DFT results

r²SCAN+rVV10 run on Ba2 Bi1 Ga1 O1 (space group P2₁/m, no. 11) finished: Pugh ratio (K/G) = 1.80, speed of sound (longitudinal) = 3.20 km/s, speed of sound (transverse waves) = 1.81 km/s, average elastic wave velocity vm = 2.01 km/s, characteristic Debye temperature Θ = 191 K, lower limit of lattice thermal conductivity = 0.39 W/m·K
r2SCAN run on Ge1 Th2 (space group I4/mcm, no. 140) (remark: metallic, and in good metals electrons carry most of the heat) finished: Pugh ratio (K/G) = 1.91, speed of sound (longitudinal) = 3.64 km/s, speed of sound (transverse waves) = 2.02 km/s, average elastic wave velocity vm = 2.25 km/s, characteristic Debye temperature Θ = 221 K, lower limit of lattice thermal conductivity = 0.46 W/m·K
r2SCAN run on As4 Hf1 La2 Sc1 (space group P2/m, no. 10) (remark: metallic, and in good metals electrons carry most of the heat) finished: Pugh ratio (K/G) = 1.62, speed of sound (longitudinal) = 4.87 km/s, speed of sound (transverse waves) = 2.83 km/s, average elastic wave velocity vm = 3.14 km/s, characteristic Debye temperature Θ = 322 K, lower limit of lattice thermal conductivity = 0.70 W/m·K
r2SCAN run on Ge3 Sb3 Sc10 (space group P6̄2m, no. 189) (remark: metallic, and in good metals electrons carry most of the heat) finished: Pugh ratio (K/G) = 1.47, speed of sound (longitudinal) = 5.71 km/s, speed of sound (transverse waves) = 3.41 km/s, average elastic wave velocity vm = 3.77 km/s, characteristic Debye temperature Θ = 404 K, lower limit of lattice thermal conductivity = 0.90 W/m·K
r2SCAN run on As2 Hf1 Sb2 Ti3 (space group P3m1, no. 156) (remark: metallic, and in good metals electrons carry most of the heat) finished: Pugh ratio (K/G) = 1.71, speed of sound (longitudinal) = 5.19 km/s, speed of sound (transverse waves) = 2.98 km/s, average elastic wave velocity vm = 3.31 km/s, characteristic Debye temperature Θ = 364 K, lower limit of lattice thermal conductivity = 0.85 W/m·K
r2SCAN run on Ca2IrGa3 (space group P63/mmc) (remark: metallic, and in good metals electrons carry most of the heat) finished: Pugh ratio (K/G) = 1.46, speed of sound (longitudinal) = 4.78 km/s, speed of sound (transverse waves) = 2.86 km/s, average elastic wave velocity vm = 3.16 km/s, characteristic Debye temperature Θ = 354 K, lower limit of lattice thermal conductivity = 0.82 W/m·K
r2SCAN run on PdRhTeO6 (space group P-31c) finished: Pugh ratio (K/G) = 2.91, speed of sound (longitudinal) = 5.63 km/s, speed of sound (transverse waves) = 2.73 km/s, average elastic wave velocity vm = 3.07 km/s, characteristic Debye temperature Θ = 407 K, lower limit of lattice thermal conductivity = 1.2 W/m·K
r2SCAN run on Ba2 O6 Rh1 Y1 (space group Fm3̄m, no. 225) finished: Pugh ratio (K/G) = 1.90, speed of sound (longitudinal) = 6.23 km/s, speed of sound (transverse waves) = 3.47 km/s, average elastic wave velocity vm = 3.86 km/s, characteristic Debye temperature Θ = 472 K, lower limit of lattice thermal conductivity = 1.2 W/m·K